Computed values

| compound | system | method | remark | result |
|---|---|---|---|---|
| bare Cu(111) | HfCl4 adsorbed on a full inhibitor layer of CF3C2H4SH (bound by CF3C2H4SH → C3H4SF3* + ½ H2; 6.1 per nm²), less one molecule per cell,, 1.48 nm² cell | optB88-vdW//r²SCAN+rVV10 | not checked against measurements; the reference layer relaxed to a lower form | adsorption energy for molecular (undissociated) adsorption, negative if favorable -0.57 eV |
| Ru(0001) (clean surface) | reaction C3H7O* + H2 → iPrOH + H* at a full inhibitor layer of isopropanol (bound by iPrOH → C3H7O* + ½ H2; 3.8 per nm²), 1.57 nm² cell | rev-vdW-DF2//r²SCAN+rVV10 | r2SCAN+rVV10 missed its lab check on layers' densities and losses | ΔE<sub>rxn</sub> (separated reactants → adsorbed products) -0.27 eV; energy of the separated products relative to the separated reactants 0.30 eV; byproduct desorption energy, E<sub>des</sub> 0.57 eV |
| amorphous HfO2 with 6.7 F per nm² | reaction F* + Hf(MeCp)2Me(OMe) → OMe* + Hf(MeCp)2MeF (Hf(MeCp)2Me(OMe) = methoxo(methyl)bis(methylcyclopentadienyl)hafnium), 1.19 nm² cell | rev-vdW-DF2//r²SCAN+rVV10 | r2SCAN+rVV10 missed its lab check on barriers; one patch of a glass that a learned potential made; the saddle may be that of another motion; the slab has a lower form | E<sub>a</sub> from the adsorbed state 0.78 eV; saddle-point energy relative to the isolated reactants -0.80 eV |
| Si(100)-(2×1), with one OH and one H on each dimer, and every OH on the same side of the row | reaction O-H* + MoCl5 → O-MoCl4* + HCl at a full inhibitor layer of (dimethylamino)trimethylsilane (bound by SiMe3(NMe2) + H* → SiC3H9* + C2H7N; 3.4 per nm²), less one molecule per cell,, 1.18 nm² cell, gas at 10 Pa | transition-state theory on optB88-vdW//r²SCAN+rVV10 | not checked against measurements; its electronic state is in doubt; with estimated vibrations | log10(k_−1/s⁻¹) for the reverse step at 400 °C 2.9; log10 of the reaction probability at 400 °C -6.3 |